formula, space group, case, functional, remark, harmonic average of the effective mass of holes over crystal directions [mₑ]
ScIn3N4, P3m1, on the lattice of In3AlN4, LAK, -, 0.724
Al3YIn2N6, Cm, -, DFT (PBEsol), -, 1.354
Zr2PbSrO6, Pmm2, -, DFT (PBE), -, 0.850
Al2LiNaO4, C2/m, -, DFT (r2SCAN), doubtful, 2.442